According to HSE06, the (001) surface of CaRhSn2 [Cmcm] (3.7 Å film) has a calculated band gap of 0.00 eV. At the r²SCAN level, neutral interstitial Ba in Ba1 La1 Te2 [R3m] (periodic cell with 28 atoms) shows a largest shift of a host atom of 0.394 Å. According to LDA, a (100) slab of As2 In5 N2 P1 [Imm2] (film 5.9 angstroms in thickness) (remark: doubtful: it includes the strain energy of another functional's geometry) has a surface energy of 0.80 J/m². According to r²SCAN, a (100) slab of As1 Nb2 Ta1 [I-4] (film 10.3 angstroms in thickness) has a surface energy of 2.23 J/m². At the vdW-DF-cx level, a neutral Cd vacancy defect (site 4 of 7) in ordered Cd0.875Hg0.125S0.75Te0.25 [P3m1] (periodic cell with 48 atoms) shows a calculated gap between filled and empty levels of 0.000 eV. At the r²SCAN level, a (100) slab of Ir1 La1 P2 Ru1 [P4/nmm] (film 4.2 angstroms in thickness) shows a work function of 3.64 eV. At the r²SCAN level, a neutral Ru antisite on the vanadium site (site 2 of 2) in Ir1 Ru5 V2 [Amm2] (periodic cell with 32 atoms) shows a mean outward shift of the defect site's first shell of neighbours of 0.006 Å and a largest shift of a host atom of 0.035 Å. According to r2SCAN+rVV10+SOC, Hf6 Mn1 Sn2 [P-62m] has a density of states within about 0.4 eV of the Fermi level of 0.793 states/eV per atom. At the HSE12s level, a (110) slab of Ag1 Au2 Zn1 [P4/mmm] (film 10.4 angstroms in thickness) (remark: doubtful: it includes the strain energy of another functional's geometry) shows a surface energy of 0.86 J/m². According to AM05, Pb5 S3 Se3 Sn1 [P3m1] (remark: doubtful: it includes the strain energy of another functional's geometry) has an energy of formation of -0.48 eV per atom. At the optB88-vdW level, a neutral Y antisite on the Pt site (5-fold site) in Cu1 Ge4 Pt3 Y2 [P-4m2] (vs. pure elements, 30 atoms/cell) (remark: doubtful: it includes the strain energy of another functional's geometry) shows a defect formation energy of 2.77 eV. At the HISS level, a 2D sheet of ordered Hf0.75Ti0.25Se2 shows an electron affinity of 5.07 eV. According to LDA, Ba3 Ga2 Si4 [C2/m] (remark: doubtful: it includes the strain energy of another functional's geometry) has an energy of formation of -0.47 eV per atom. At the MACE-MPA-0 (machine-learned potential) level, N1 Rh1 Ti2 [R-3m] shows a volume of 12.5 Å³ per atom. According to HSE06, a (001) slab of Ag1 In1 Sr3 [Cmcm] (film 5.6 angstroms in thickness) (remark: doubtful: it includes the strain energy of another functional's geometry) has a surface energy of 0.45 J/m². At the HSE12s level, a (110) slab of half-Heusler CaAuBi (film 4.8 angstroms in thickness) shows an electron affinity of 3.16 eV. According to WC, Bi substituting for Cu in delafossite CuAlO2 [R-3m] (1 in 13) (remark: doubtful) has a calculated widest gap near the Fermi level of 0.789 eV. At the mTASK level, ordered ZnSn0.5Ge0.5WO6 [P-3] shows a mean electron mass of 1.28 electron masses. At the LDA level, a (100) slab of lanthanum cobalt phosphide oxide [P4/nmm] (film 3.9 angstroms in thickness) (remark: doubtful) shows a density of states within about 0.2 eV of the Fermi level of 0.545 states/eV per atom. According to GGA-PBEsol, Ga2 V1 Zr6 [P-62m] has a bulk modulus of 111 GPa. According to HISS, a Pd substitutional on Ni (next to 5 Co, 2 Fe and 5 Ni) in Co3 Fe2 Ni4 [C2/m] (1-in-16 replacement) has a density of states within about 0.4 eV of the Fermi level of 0.243 states/eV per atom, a spin polarisation near the Fermi level of -27.06 %, a net spin moment of the cell of 59.74 μB and a largest spin moment on one atom of 3.365 μB. According to r2SCAN+rVV10, hexagonal InGaO3 has an energy of formation of -2.03 eV per atom. At the vdW-DF3-opt1 level, a Se substitutional on N in Hf6 N2 O1 [P-31m] (1-in-6 replacement) shows a density of states within about 0.4 eV of the Fermi level of 0.620 states/eV per atom. At the r²SCAN level, a (010) film of La3Pd3Ge (about 9 Å thick (on the ordered crystal's own axes), with Lu for the outermost La) shows a work function of 3.48 eV.